First-principles data

[HSE06 ΔSCF on r²SCAN+rVV10 geometries] α-cristobalite SiO₂(101) with 4.9 Q³ silanols/nm², Al atom (in CH3AlClO3; bonded to C and Cl, and to 2 O of the surface) of the adsorbed product of the step O-AlMeCl* + O3 → O-AlCl(CH2-OOOH)* (earlier: AlMe2Cl monomer binds at O-H and loses Me as CH4), adsorbate coverage of 0.61 per nm² (remark: its lab check passed, but had no case like this; its calibration, in a metal, may not carry over; the product may have lower forms): core-level Al 2p3/2 binding energy (from the vacuum level of the adsorbate-free surface, calibrated to one measured line) = 80.21 eV
[HSE06 ΔSCF on r²SCAN+rVV10 geometries] chlorinated α-Al2O3(0001), with 5.1 terminal Cl and 5.1 bridging OH per nm², Al atom (in C4H10AlO; bonded to O and C, and to 3 O of the surface) of the adsorbed product of the step O-H* + AlMe2(OiPr) → O-AlMe(OiPr)* + CH4, coverage 0.73 per nm² (remark: its lab check passed, but had no case like this; its calibration, in a metal, may not carry over; the product may have lower forms): core-level Al 2p3/2 binding energy (from the vacuum level of the adsorbate-free surface, calibrated to one measured line) = 81.19 eV
[r²SCAN ΔSCF on r²SCAN+rVV10 geometries] Al(111) (clean surface), surface Al atom (bonded to 7 Al, and to C of the adsorbate; 0.3 Å above the adsorbate-free surface's top heavy atom) beside the adsorbed product of the step RuCp2 → Ru(C5H5)* + C5H5*, adsorbate coverage of 0.91 per nm² (remark: its lab check passed, but had no case like this; the product may have lower forms): core-level Al 2p3/2 binding energy (from the Fermi level, calibrated to one measured line) = 72.98 eV, core-level Al 2p3/2 binding-energy shift (relative to the substrate's own line) = 0.33 eV, initial-state part of the Al 2p3/2 shift (relative to the substrate's own line) = 0.37 eV, final-state (screening) part of the Al 2p3/2 shift (relative to the substrate's own line) = -0.04 eV
[PBEsol ΔSCF on r²SCAN+rVV10 geometries] (0001)-oriented AlN with three-quarters of a monolayer of fluorine atoms, referenced to the topmost aluminum layer, surface Al atom (bonded to 3 N; 2.1 Å below the adsorbate-free surface's top heavy atom) beside intact adsorbed pyridine, adsorbate coverage of 1.00 per nm² (remark: its lab check passed, but had no case like this; the slab has an unscreened polarization field; the slab's own field lowers the top's lines by roughly 0.55 eV against the substrate's; its calibration, in a metal, may not carry over; a bond of the surface opens): core-level Al 2p3/2 binding energy (from the vacuum level of the adsorbate-free surface, calibrated to one measured line) = 80.38 eV
[r²SCAN ΔSCF on r²SCAN+rVV10 geometries] bare Cu(111), Al atom (in C2H6Al; bonded to 2 C, and to 3 Cu of the surface) of the adsorbed product of the step AlMe3 → AlMe2* + Me*, coverage 1.14 per nm² (remark: its lab check passed, but had no case like this; its calibration, in a metal, may not carry over; the product may have lower forms): core-level Al 2p3/2 binding energy (from the Fermi level, calibrated to one measured line) = 72.34 eV